First-principles data

DFT (PBE) predicts that CsOs2O6 (space group I41/amd) (remark: doubtful: the average over energy may be far from the value at the Fermi level itself, and can even change the other way) has a density of states within about 0.4 eV of the Fermi level of 0.604 states/eV per atom.

DFT (LDA) predicts that the (11-20) surface of ZrTiN2 (space group P-6m2) (9.2 Å film) has a density of states within about 0.2 eV of the Fermi level of 0.533 states/eV per atom.

DFT (PBEsol) predicts that Na₆AsPSe₈ (space group P-4) has a formation energy of -0.7 eV/atom.

DFT (r2SCAN) predicts that Pt4GeSi3 (space group Pm) has a density of states within about 0.4 eV of the Fermi level of 0.240 states/eV per atom.

revPBE+D3 predicts that the (0 1 0) GeSi₂N₄ surface (space group P2₁/m) (5.9 Å film) has an ionization potential of 5.9 eV.

B3LYP gives a 2D slab of SnBi₂Te₄ a calculated widest gap near the Fermi level of 1.450 eV and a calculated gap between filled and empty levels of 1.450 eV.

DFT (PBEsol) predicts that a neutral lithium interstitial defect in double perovskite strontium aluminum tantalate (40-atom cell) has a largest shift of a host atom of 0.326 Å.

DFT (PBE) gives the (10-10) HfTa₂C₃ surface (space group P-3m1) (11.1 Å film) a work function of 4.4 eV.

DFT (PBEsol) gives a thin (0001)-oriented layer of Ti₃Pb (about 10 Å thick, with In for the outermost Pb) a density of states within about 0.2 eV of the Fermi level of 1.311 states/eV per atom, a spin polarisation near the Fermi level of 12.47 % and a largest spin moment on one atom of 0.502 μB.

DFT (PBE) predicts that the (1 1 0) L10 PtNi surface (space group P4/mmm) (7.6 Å film) (remark: doubtful: it includes the strain energy of another functional's geometry) has a surface energy of 2.3 J/m2.

PBE+D3 gives a neutral Ga-on-As antisite (site 3 of 3) in Ga2Al2PAs3 (space group P1) (32-atom cell) a largest spin moment on one atom of 0.012 μB.

DFT (PBE) gives the (1 1 0) cubic cadmium telluride surface (space group F-43m) (7.0 Å film) (remark: doubtful: it includes the strain energy of another functional's geometry) a surface energy of 0.2 J/m2.